We ran r2SCAN on HSE06 geometries on substitutional Ge on the N site in GaN (charge +2, spin 3/2, about C3v symmetry, nucleus: Ga with 4 N at 1.92 to 1.96 Å, 5.0 Å from the atom with the most spin, mean of 6 alike) and found that its ∫(ρ↑ − ρ↓) dV over the atom's Voronoi cell is 0.007 electrons.
When P on Si's site next to interstitial H in beta-Si3N4 (P63/m) (charge 0, Cs symmetry, local vibrational mode: the 2nd highest of 3) is calculated with r2SCAN (remark: may lie within the host's longitudinal optical band), the fractional contribution to the kinetic energy of the mode from one nitrogen atom located 1.00 Å from the defect hydrogen is 0.45, the fraction of the mode's kinetic energy localized on the defect's H atom is 0.39, the modal KE fraction (nearby Si, higher value of 2) is 0.03, the fractional contribution of a nearby silicon atom to the kinetic energy of the mode (lesser of 2 such contributions) is 0.03 and the inclination to the c axis of the motion of the hydrogen atom in the defect is 90 degrees.
We ran ωB97M-V//ωB97X-D3(BJ) on the InF + Cl⁻ channel of DEA to gaseous InFCl (remark: not checked against measurements) and found that its thermochemical reaction threshold ΔE(0 K) is -1.85 eV.
When the gas-phase reaction Pd(acnac)2 → Pd(acnac) + acnac (acnac: 4-methylamino-3-penten-2-onato) is calculated with a collision-limit estimate on PBE0-D3(BJ) (remark: not checked against measurements), the upper-bound log10 k(p→∞) at 200 °C, with k in s⁻¹ is -16.4, the upper-bound log10 k(p→∞) at 300 °C, with k in s⁻¹ is -9.7 and the upper-bound log10 k(p→∞) at 400 °C, with k in s⁻¹ is -4.9.
We ran r2SCAN+rVV10 on diffusion of the Al vacancy along the coincidence interface of Al-terminated θ-CuAl2(001) with two sheets of graphene (supercell with 3:20 surface unit cells, rotation angle 15°, in-plane strains in graphene of 3.5% and -0.4%) (remark: the same calculation in r2SCAN missed its lab check; an idealized interface) and found that its migration barrier along [010] is 0.74 eV, its migration barrier along [1̄00] is 0.74 eV, its lowest-direction migration energy relative to bulk is 0.17 eV and its migration barrier in the easiest direction minus the bulk's, plus the segregation energy is -0.29 eV.
When substitutional Cl on the O site in beta-Ga₂O₃ (O site, CN = 3, incl. 2 Ga_oct, q = +1) is calculated with HSE06, the minimum chlorine–gallium separation r_min is 2.27 angstrom, the bond-stretching force constant k between Cl and its nearest Ga neighbor is 5.4 eV/Å², the distance from Cl to each of its 2nd to 3rd closest Ga neighbors is 2.38 angstrom and the radial force constant k_r between Cl and each of the 2nd to 3rd closest neighbouring Ga atoms is 3.1 eV/Å².
When B at an interstitial site in monoclinic HfO₂ (charge +1, C1 symmetry, atom: the defect's B, with 2 O and 3 Hf as neighbours) is calculated with r2SCAN, the Einstein frequency along the stiffest axis (all other atoms fixed) is 917 cm-1, the Einstein wavenumber along the intermediate principal axis (all other atoms fixed) is 846 cm-1 and the Einstein wavenumber along the softest principal axis (all other atoms fixed) is 485 cm-1.
We ran scalar-relativistic r2SCAN on a pair of neutral V and Sr atoms in vacuum (lowest-energy state found, classical scattering from the repulsive branch, as a function of c.m. collision energy) (remark: not checked against measurements) and found that its σ_m at 100 eV is 4.02 Å², its σ_m at 300 eV is 2.46 Å², its σ_m at 1000 eV is 1.30 Å² and its σ_m at 3000 eV is 0.638 Å².
We ran LAK ΔSCF on r2SCAN geometries on the O atom (of those within 4 Å) whose 1s level changes most at interstitial H (charge -1) in amorphous InGaZnO₄ (remark: not checked against measurements; a learned potential made the glass; without the cell's charged background, about 0.2 eV higher per unit of positive charge; some sites aren't minima in HSE06; some sites include a lasting rearrangement of the glass; most sites probably have a lower form) and found that its mean O 1s binding energy of the 5 sites bound to 2 In, 1 Ga and 1 Zn minus that of all O atoms in the defect-free film is -0.38 eV, its O 1s ⟨ΔE_b⟩ over the 3 sites with bonds to 3 In (zero at the mean O binding energy of the film without defects) is -0.89 eV, its O 1s core-level shift (CLS) from the mean O 1s binding energy of the defect-free film, averaged over the 3 sites with 1 In and 2 Ga nearest neighbours is 0.46 eV, its mean O 1s binding energy of the 4 sites bound to 1 In, 1 Ga and 1 Zn minus that of all O atoms in the defect-free film is -0.41 eV and its mean O 1s binding energy of the 16 sites bound to 1 In, 1 Ga and 2 Zn minus that of all O atoms in the defect-free film is -0.06 eV.
We ran ωB97M-V/SMD//B3LYP-D4 with no outer waters on aqueous [RuI(H2O)5]²⁺ (octahedral, doublet) and found that its IAO-derived charge on the ruthenium atom is 1.25 e, its intrinsic atomic orbital (IAO) partial charge of the I ligand is -0.40 e, its IAO group charge averaged over the water ligands is 0.23 e, its net atomic charge of the most positive H from IAO population analysis is 0.457 e and its integrated spin density on Ru is 0.93.
We ran TASK on r2SCAN geometries on heavily doped InGaZnO₄ (R3m) in which 3.1×10²¹ tin atoms per cm³ replace 25% of the indium atoms (gallium and zinc occupying different crystal layers, neutral dopant superlattice, r2SCAN cell parameters of the undoped host, SOC excluded) (remark: the same calculation in HSE06 missed its lab check) and found that its electron Drude effective mass is 0.655 m_e and its ω_p (unscreened) is 2.54 eV.
When a surface O atom (bonded to 3 Al; accepting an H bond from O; 2.9 Å below the adsorbate-free surface's top heavy atom) beside intact adsorbed InMe3 on amorphous Al₂O₃ surface with OH at an areal density of 7.2 nm⁻² (adsorption density 0.90 nm⁻²) is calculated with r2SCAN on r2SCAN+rVV10 geometries (remark: one small patch, and a learned potential made the glass; the surface is metastable, as it has a lower form; at best metastable, as a reacted form is lower; a bond of the surface opens), the ground-state Bader charge of O is -1.63 e and the Bader charge on core-ionised O, counting the hole's positive charge is -0.93 e.
We ran HSE06 on V_N near the Si₃N₄/GaN interface on the polar faces of GaN (a-Si₃N₄/GaN(0001) Ga-face, interface 1, 1.2 Å into the a-Si₃N₄, site bonded to 1 Ga and 2 Si) (remark: one site in one model) and found that its total spin magnetisation in charge state +2 is 1 μB, its shortest interatomic distance across the vacant site, Si-Ga, for charge state q = +2 is 2.97 angstrom and its Hirshfeld spin population of the most spin-polarized atom, Si, charge state +2 is 0.34 μB.
We ran scalar-relativistic Hartree-Fock on a pair of neutral Br and Cs atoms in vacuum (most stable electronic state found, E = 0 for the dissociated atoms) (remark: not checked against measurements) and found that its interatomic potential energy U(r) at r = 0.7 Å is 965.5 eV, its interatomic potential energy U(r) at r = 0.8 Å is 590.5 eV, its interatomic potential energy U(r) at r = 0.9 Å is 376.4 eV, its interatomic potential energy U(r) at r = 1 Å is 251.5 eV, its interatomic potential energy U(r) at r = 1.1 Å is 173.7 eV and its interatomic potential energy U(r) at r = 1.2 Å is 121.9 eV.
When substitutional Sb on the B site in BN (F4̄3m) (q = +1, 1 unpaired spin, defect density 1e20 cm⁻³, without phonon-carrier scattering) is calculated with PBEsol (partly with r2SCAN force constants) + T-matrix and Boltzmann transport (remark: the same calculation in r2SCAN missed its lab check on dopants that give free carriers; the defect's scattering is probably a little low; leaves out scattering by the defect's spin or reorientation; from a small supercell, whose images affect the defect strongly), the mode-averaged phonon-defect scattering rate at ν = 3 THz is 16 ns⁻¹, the mode-averaged phonon-defect scattering rate at ν = 4 THz is 240 ns⁻¹, the mode-averaged phonon-defect scattering rate at ν = 6 THz is 160 ns⁻¹, the mode-averaged phonon-defect scattering rate at ν = 8 THz is 68 ns⁻¹, the mode-averaged phonon-defect scattering rate at ν = 12 THz is 100 ns⁻¹ and the mode-averaged phonon-defect scattering rate at ν = 16 THz is 140 ns⁻¹.
We ran LC-ωPBE-D3(BJ)/SMD//B3LYP-D4 on the aqueous cleavage of the Si-Si bond of SiH2(SiH3)-SiH3 (a cluster model of silicon) by H2F3⁻ (3 further explicit waters, etchant at 1 mol/L, associative path) (remark: this method missed its lab check; the change with temperature is unreliable) and found that its log10 of the reaction rate per bond in 1/s from the Eyring equation at 80 °C with 1 M etchant is -5.7.